Computed values

HSE06 predicts that Eu(BH4)3 in Fm-3c, no. 226 has a theoretical minimum direct band gap of 2.68 eV.
HSE06 gives pyrochlore Cd2Ru2O7 a theoretical minimum direct band gap of 1.54 eV.